Computed values

hydroxylated monoclinic HfO2(-111), with 2.3 terminal OH and 2.3 bridging OH per nm², surface Hf atom (bonded to 6 O, and to S of the adsorbate; 1.8 Å below the adsorbate-free surface's top heavy atom) beside intact adsorbed MeSH, coverage 0.76 per nm² by r2SCAN ΔSCF on r2SCAN+rVV10 geometries (remark: its lab check passed, but had no case like this; its calibration, in a metal, may not carry over; less sure for a transition metal in a compound) -> Hf 4f7/2 BE (vs. E$_{vac}$ of the adsorbate-free surface, one-point calibration to experiment) 21.44 eV
OH-terminated α-cristobalite SiO$_2$(101) bearing 4.9 single Si–OH groups per square nanometer, Hf atom (in C11H13Hf; bonded to 11 C, and to O of the surface) of the adsorbed product of the step O-H* + HfCp2Me2 → O-Hf(C5H5)2Me* + CH4, θ = 0.61 nm⁻² by HSE06 ΔSCF on r2SCAN+rVV10 geometries (remark: its lab check passed, but had no case like this; its calibration, in a metal, may not carry over; the product may have lower forms; less sure for a transition metal in a compound) -> Hf 4f7/2 BE (vs. E$_{vac}$ of the adsorbate-free surface, one-point calibration to experiment) 21.36 eV